Calculated properties

transition-state theory on r²SCAN+rVV10 (no better than guessing on published processes) predicts that the initial uptake of bis(ethylcyclopentadienyl)ruthenium with no inhibitor on amorphous MoO3 with 4.1 OH per nm² (a model of molybdenum's native oxide) versus methylated amorphous SiO2 (a model of SiOCH), with 2.8 Si-CH3 and 1.4 OH per nm² (precursor at 10 Pa) (remark: this method missed its lab check on sticking probabilities; first steps on ideal surfaces, not a film's selectivity; one patch of a glass that a learned potential made; the limits are for a further step that takes 1 s or no time; the slab may have a lower form; this approach missed its lab check on selectivity; uptake on SiOCH may be too high) has a lower limit of log10 of the uptake rate on oxidised Mo over that on SiOCH at 150 °C of 13.5, a lower limit of log10 of the uptake rate on oxidised Mo over that on SiOCH at 250 °C of 13.6, an upper end of the estimated range of log10 of the oxidized Mo to SiOCH uptake rate ratio at 150 °C of 22.8 and an upper end of the estimated range of log10 of the oxidized Mo to SiOCH uptake rate ratio at 250 °C of 18.6.